Task: estimate the r2SCAN+rVV10 result for ZrO$_{2}$ (polar orthorhombic, No. 29) doped with Sc and Ta on 6.25% and 6.25% of the cation sites respectively (stress-free, one quasi-random Zr28Sc2Ta2O64 cell, uniform polarization reversal with oxygen crossing the cation planes, through Pbcm) (remark: this method missed its lab check; real films switch at far lower fields).
Answer: forward-switching intrinsic E$_{c}$, from the steepest gradient of the energy–polarization path 13.9 MV/cm and intrinsic E$_{c}$ from the steepest slope of the path (backward) 13.9 MV/cm

Q: What does r2SCAN meta-GGA give for Pca2₁ ZrO$_{2}$ with 6.25% Mg on cation sites, compensated by vacancies on 3.12% of O sites (stress-free, one quasi-random Zr30Mg2O62 cell, uniform polarization reversal through the tetragonal structure) (remark: the same calculation in r2SCAN+rVV10 missed its lab check; real films switch at far lower fields)?
A: The forward-switching intrinsic E$_{c}$, from the steepest gradient of the energy–polarization path is 4.3 MV/cm and the intrinsic E$_{c}$ from the steepest slope of the path (backward) is 5.0 MV/cm.

Q: What does r2SCAN meta-GGA give for Ca-doped wurtzite ZnO with Ca on 8.33% of cation sites (stress-free, one quasi-random Zn44Ca4O48 cell, uniform polarization reversal through the layered hexagonal structure) (remark: the same calculation in r2SCAN+rVV10 missed its lab check; real films switch at far lower fields)?
A: The forward-switching intrinsic E$_{c}$, from the steepest gradient of the energy–polarization path is 16.4 MV/cm and the intrinsic E$_{c}$ from the steepest slope of the path (backward) is 16.5 MV/cm.

Task: estimate the r2SCAN+rVV10 result for polar orthorhombic (Pca21) Hf0.5Zr0.5O2 with Mn on 3.12% of the cation sites and compensating vacancies on 1.56% of the O sites (stress-free, one quasi-random Zr16Hf15MnO63 cell, uniform polarization reversal with the polar and spacer layers swapping roles) (remark: this method missed its lab check; another path to the same state is lower; real films switch at far lower fields).
Answer: forward-switching intrinsic E$_{c}$, from the steepest gradient of the energy–polarization path 17.2 MV/cm and intrinsic E$_{c}$ from the steepest slope of the path (backward) 14.7 MV/cm